crystal & space group & system & theory & remark & axial ⁹¹Zr hyperfine coupling b (A∥ = a + 2b) [MHz] \\
\hline
HfZrO4 & Pc & Ga on Hf's site next to W on Hf's site, polar orthorhombic phase, Hf and Zr in alternate (001) planes, charge 0, spin 1/2, about C1 symmetry, nucleus: Zr with 7 O at 2.02 to 2.32 Å, 3.46 Å from the atom with the most spin & DD-PBE0 on HSE06 geometries & hardly checked against measurements for such a metal; the isotropic part lacks core polarization & 0.45 \\
baddeleyite (zirconium(IV) oxide) & - & Ti$_\text{Zr}$–F$_\text{i}$ complex, charge -2, spin 1/2, about C1 symmetry, nucleus: Zr with 7 O at 2.08 to 2.25 Å, 3.39 Å from the atom with the most spin & DD-PBE0 on HSE06 geometries & hardly checked against measurements for such a metal; the isotropic part lacks core polarization & 0.29 \\